First-principles data

At the r2SCAN level, Pt6Cu5Ge (No. 65) shows an average partial charge on platinum by Bader partitioning of -0.47 e, an average partial charge on copper by Bader partitioning of 0.40 e and an average partial charge on germanium by Bader partitioning of 0.82 e.
According to r2SCAN, Sr3Pt7Ag2 (No. 166) has an average partial charge on strontium by Bader partitioning of 1.42 e, an average partial charge on platinum by Bader partitioning of -0.61 e and an average partial charge on silver by Bader partitioning of 0.00 e.
According to r2SCAN+rVV10, TiVSe4 (C2/m) has an average partial charge on titanium by Bader partitioning of 1.68 e, an average partial charge on vanadium by Bader partitioning of 1.41 e and an average partial charge on selenium by Bader partitioning of -0.77 e.
According to r2SCAN, Zr4Co3Si (No. 6) has an average partial charge on zirconium by Bader partitioning of 1.38 e, an average partial charge on cobalt by Bader partitioning of -1.36 e and an average partial charge on silicon by Bader partitioning of -1.44 e.
At the r2SCAN+U level, MgMnP2O7 (No. 2) shows an average partial charge on magnesium by Bader partitioning of 1.79 e, an average partial charge on manganese by Bader partitioning of 1.61 e, an average partial charge on phosphorus by Bader partitioning of 3.88 e and an average partial charge on oxygen by Bader partitioning of -1.59 e.
According to r2SCAN, NbMo8 (No. 139) has an average partial charge on niobium by Bader partitioning of 0.65 e and an average partial charge on molybdenum by Bader partitioning of -0.08 e.
At the r2SCAN level, EuBiW2O9 (No. 62) shows an average partial charge on europium by Bader partitioning of 2.23 e, an average partial charge on bismuth by Bader partitioning of 1.99 e, an average partial charge on tungsten by Bader partitioning of 3.07 e and an average partial charge on oxygen by Bader partitioning of -1.15 e.
At the r2SCAN level, Hf2ZrCu9 (R-3m) shows an average partial charge on hafnium by Bader partitioning of 1.42 e, an average partial charge on zirconium by Bader partitioning of 1.57 e and an average partial charge on copper by Bader partitioning of -0.49 e.
At the r2SCAN level, NbRhGa2 (No. 123) shows an average partial charge on niobium by Bader partitioning of 0.61 e, an average partial charge on rhodium by Bader partitioning of -0.77 e and an average partial charge on gallium by Bader partitioning of 0.08 e.
According to r2SCAN, LaPd4Si2 (P42/mnm) has an average partial charge on lanthanum by Bader partitioning of 1.57 e, an average partial charge on palladium by Bader partitioning of -0.53 e and an average partial charge on silicon by Bader partitioning of 0.27 e.
According to r2SCAN+rVV10, Sr2NiRhGe2 (Ibam) has an average partial charge on strontium by Bader partitioning of 1.19 e, an average partial charge on nickel by Bader partitioning of -0.23 e, an average partial charge on rhodium by Bader partitioning of -0.67 e and an average partial charge on germanium by Bader partitioning of -0.74 e.
At the r2SCAN+rVV10 level, C19H17N (No. 4) shows an average partial charge on carbon by Bader partitioning of 0.02 e, an average partial charge on hydrogen by Bader partitioning of 0.05 e and an average partial charge on nitrogen by Bader partitioning of -1.23 e.
At the r2SCAN+U+rVV10 level, Rb3LiCr2Br9 (No. 164) shows an average partial charge on rubidium by Bader partitioning of 0.87 e, an average partial charge on lithium by Bader partitioning of 0.91 e, an average partial charge on chromium by Bader partitioning of 1.41 e and an average partial charge on bromine by Bader partitioning of -0.70 e.
According to r2SCAN, Ti3Nb2Mo3 (No. 71) has an average partial charge on titanium by Bader partitioning of 1.06 e, an average partial charge on niobium by Bader partitioning of 0.04 e and an average partial charge on molybdenum by Bader partitioning of -1.09 e.
At the r2SCAN+rVV10 level, copper(I) dicyanamide (CuC2N3) (No. 63) shows an average partial charge on copper by Bader partitioning of 0.73 e, an average partial charge on carbon by Bader partitioning of 1.84 e and an average partial charge on nitrogen by Bader partitioning of -1.47 e.
According to r2SCAN, Au4AlSn5 (No. 12) has an average partial charge on gold by Bader partitioning of -1.08 e, an average partial charge on aluminum by Bader partitioning of 1.86 e and an average partial charge on tin by Bader partitioning of 0.49 e.
According to r2SCAN, Pd5Pt6Al (No. 71) has an average partial charge on palladium by Bader partitioning of 0.04 e, an average partial charge on platinum by Bader partitioning of -0.39 e and an average partial charge on aluminum by Bader partitioning of 2.16 e.
At the r2SCAN+U level, double perovskite Ba2MnMoO6 shows an average partial charge on barium by Bader partitioning of 1.61 e, an average partial charge on manganese by Bader partitioning of 1.57 e, an average partial charge on molybdenum by Bader partitioning of 2.88 e and an average partial charge on oxygen by Bader partitioning of -1.28 e.
At the r2SCAN level, Y2Cu2In (P4/mbm) shows an average partial charge on yttrium by Bader partitioning of 1.60 e, an average partial charge on copper by Bader partitioning of -1.17 e and an average partial charge on indium by Bader partitioning of -0.84 e.
According to r2SCAN, Mg6RhIn (No. 166) has an average partial charge on magnesium by Bader partitioning of 1.39 e, an average partial charge on rhodium by Bader partitioning of -5.25 e and an average partial charge on indium by Bader partitioning of -3.08 e.
According to r2SCAN, Mg2ZrNb3N6 (No. 12) has an average partial charge on magnesium by Bader partitioning of 1.73 e, an average partial charge on zirconium by Bader partitioning of 2.19 e, an average partial charge on niobium by Bader partitioning of 1.94 e and an average partial charge on nitrogen by Bader partitioning of -1.91 e.
According to r2SCAN, Ca2Ir4ZnP3 (No. 115) has an average partial charge on calcium by Bader partitioning of 1.41 e, an average partial charge on iridium by Bader partitioning of -0.68 e, an average partial charge on zinc by Bader partitioning of 0.45 e and an average partial charge on phosphorus by Bader partitioning of -0.18 e.
According to r2SCAN, La2Pd3ZnGa4 (No. 115) has an average partial charge on lanthanum by Bader partitioning of 1.59 e, an average partial charge on palladium by Bader partitioning of -1.02 e, an average partial charge on zinc by Bader partitioning of -0.17 e and an average partial charge on gallium by Bader partitioning of 0.02 e.
At the r2SCAN+rVV10 level, LiTlPbI4 (No. 11) shows an average partial charge on lithium by Bader partitioning of 0.88 e, an average partial charge on thallium by Bader partitioning of 0.64 e, an average partial charge on lead by Bader partitioning of 1.05 e and an average partial charge on iodine by Bader partitioning of -0.64 e.
At the r2SCAN+rVV10 level, Tl2PbTcBr8 (P2/m) shows an average partial charge on thallium by Bader partitioning of 0.70 e, an average partial charge on lead by Bader partitioning of 1.22 e, an average partial charge on technetium by Bader partitioning of 1.41 e and an average partial charge on bromine by Bader partitioning of -0.50 e.
According to r2SCAN+U, Ruddlesden-Popper Sr4Fe3O10 has an average partial charge on strontium by Bader partitioning of 1.61 e, an average partial charge on iron by Bader partitioning of 1.96 e and an average partial charge on oxygen by Bader partitioning of -1.23 e.
At the r2SCAN level, 1M-K3Co(CN)6 shows an average partial charge on potassium by Bader partitioning of 0.89 e, an average partial charge on cobalt by Bader partitioning of 1.01 e, an average partial charge on carbon by Bader partitioning of 0.86 e and an average partial charge on nitrogen by Bader partitioning of -1.47 e.
According to r2SCAN+rVV10, C4H11B10ClNO3Re (No. 1) has an average partial charge on chlorine by Bader partitioning of -0.73 e.
According to r2SCAN, Ti3W3B4 (No. 38) has an average partial charge on titanium by Bader partitioning of 1.27 e, an average partial charge on tungsten by Bader partitioning of 0.33 e and an average partial charge on boron by Bader partitioning of -1.20 e.
According to r2SCAN+U, Ba2V5O8(PO4)4 (Cm) has an average partial charge on barium by Bader partitioning of 1.72 e, an average partial charge on vanadium by Bader partitioning of 2.30 e, an average partial charge on phosphorus by Bader partitioning of 3.89 e and an average partial charge on oxygen by Bader partitioning of -1.27 e.
At the r2SCAN level, Ta2Co2In (No. 127) shows an average partial charge on tantalum by Bader partitioning of 1.08 e, an average partial charge on cobalt by Bader partitioning of -1.03 e and an average partial charge on indium by Bader partitioning of -0.11 e.
At the r2SCAN level, Na4CdH6 (No. 9) shows an average partial charge on sodium by Bader partitioning of 0.84 e, an average partial charge on cadmium by Bader partitioning of 0.45 e and an average partial charge on hydrogen by Bader partitioning of -0.64 e.